CaLiP (calcium lithium phosphide) [P63/mmc, #194]
functional: DFT-r2SCAN
remark: without LO-TO splitting
highest zone-center phonon frequency: 465 cm-1

Y2LaNC2 [P-3m1, #164]
functional: DFT-r2SCAN
remark: without LO-TO splitting
highest zone-center phonon frequency: 475 cm-1

HfZrZnAg intermetallic [P4mm, #99]
functional: PET-MAD-S 1.6 (machine-learned potential)
remark: doubtful: it relaxed to a cell whose proportions differ from the given one's by over 8%; without LO-TO splitting
highest zone-center phonon frequency: 187 cm-1

Hf2NbSe2Te4 [P3m1], +1% uniaxial strain along [11-20]
functional: r2SCAN+D3(BJ)
remark: without LO-TO splitting
highest zone-center phonon frequency: 249 cm-1